{"compound": "LaCuPdSb2", "space_group": "No. 129", "system": "neutral B_{i} center, cell size N_atoms = 40", "method": "DFT (r2SCAN)", "largest shift of a host atom [Å]": 0.339}
{"compound": "In6AlP5Sb2", "space_group": "No. 1", "system": "neutral O_{i} center, cell size N_atoms = 28", "method": "DFT (r2SCAN)", "largest shift of a host atom [Å]": 0.476}
{"compound": "Al2BAs3", "space_group": "Imm2", "system": "neutral As vacancy (next to 1 B), 30-atom cell", "method": "DFT (r2SCAN)", "largest shift of a host atom [Å]": 0.532}
{"compound": "Ge3SiC", "space_group": "No. 12", "system": "neutral Vac_{Ge} center (next to 1 C), cell size N_atoms = 30", "method": "DFT (r2SCAN)", "largest shift of a host atom [Å]": 0.474}
{"compound": "Sc8As3Te4S", "space_group": "R-3m", "system": "neutral H interstitial, 32-atom cell", "method": "DFT (r2SCAN)", "largest shift of a host atom [Å]": 0.426}
{"compound": "Pd7InSb2As2", "space_group": "C2/m", "system": "neutral Sb interstitial, 48-atom cell", "method": "DFT (r2SCAN)", "largest shift of a host atom [Å]": 2.695}
{"compound": "Cd2HgO3", "space_group": "No. 8", "system": "neutral Cd_{i} center, cell size N_atoms = 30", "method": "DFT (r2SCAN)", "largest shift of a host atom [Å]": 1.778}
{"compound": "Sc3AlO", "space_group": "No. 221", "system": "neutral B_{i} center, cell size N_atoms = 40", "method": "DFT (r2SCAN)", "largest shift of a host atom [Å]": 0.054}
{"compound": "RbEuAsS3", "space_group": "No. 14", "system": "neutral Rb_{i} center, cell size N_atoms = 24", "method": "DFT (PBEsol)", "largest shift of a host atom [Å]": 2.419}
{"compound": "RuCu2Al3", "space_group": "No. 123", "system": "neutral C_{i} center, cell size N_atoms = 24", "method": "DFT (r2SCAN)", "largest shift of a host atom [Å]": 0.385}
{"compound": "Sc6NbO12", "space_group": "No. 148", "system": "neutral O_{i} center, cell size N_atoms = 38", "method": "DFT (r2SCAN)", "largest shift of a host atom [Å]": 0.888}
{"compound": "La4Sb3O4", "space_group": "No. 5", "system": "neutral Vac_{Sb} center (8-fold site), cell size N_atoms = 33", "method": "DFT (PBEsol)", "largest shift of a host atom [Å]": 0.656}
{"compound": "CuGaSiO4", "space_group": "No. 24", "system": "neutral F_{i} center, cell size N_atoms = 28", "method": "DFT (r2SCAN)", "largest shift of a host atom [Å]": 0.334}
{"compound": "TiCu6Al6", "space_group": "No. 12", "system": "neutral C_{i} center, cell size N_atoms = 26", "method": "DFT (r2SCAN)", "largest shift of a host atom [Å]": 0.429}
{"compound": "Hf4GePN2", "space_group": "P-6m2", "system": "neutral He interstitial, 32-atom cell", "method": "DFT (r2SCAN)", "largest shift of a host atom [Å]": 0.258}
{"compound": "Ti3InN2", "space_group": "No. 194", "system": "neutral H_{i} center, cell size N_atoms = 48", "method": "DFT (r2SCAN)", "largest shift of a host atom [Å]": 0.139}
{"compound": "In2HgTe2", "space_group": "P-1", "system": "neutral Te interstitial, 30-atom cell", "method": "DFT (PBEsol)", "remark": "doubtful: a label or description may not fit the structure that was computed", "largest shift of a host atom [Å]": 2.825}
{"compound": "V3C", "space_group": "No. 59", "system": "neutral Va_{V} center (15-fold site), cell size N_atoms = 32", "method": "DFT (r2SCAN)", "largest shift of a host atom [Å]": 0.212}
{"compound": "In3AlPAs3", "space_group": "No. 6", "system": "neutral In_{i} center, cell size N_atoms = 32", "method": "DFT (r2SCAN)", "largest shift of a host atom [Å]": 0.244}
{"compound": "RbAg3Te2", "space_group": "No. 164", "system": "neutral H_{i} center, cell size N_atoms = 36", "method": "hybrid DFT (HSE06)", "largest shift of a host atom [Å]": 0.237}
{"compound": "La3GeN", "space_group": "C2/m", "system": "neutral La vacancy (13-fold site), 30-atom cell", "method": "DFT (r2SCAN)", "largest shift of a host atom [Å]": 0.984}
{"compound": "Zr3TaSe7Te", "space_group": "No. 8", "system": "neutral Zr_{i} center, cell size N_atoms = 36", "method": "r²SCAN+D3(BJ)", "largest shift of a host atom [Å]": 0.378}
{"compound": "Ra2CaSeO6", "space_group": "No. 225", "system": "neutral Vac_{O} center, cell size N_atoms = 40", "method": "DFT (r2SCAN)", "largest shift of a host atom [Å]": 0.198}
{"compound": "Ga6AlAsSb6", "space_group": "No. 160", "system": "neutral As_{i} center, cell size N_atoms = 42", "method": "DFT (PBEsol)", "largest shift of a host atom [Å]": 1.423}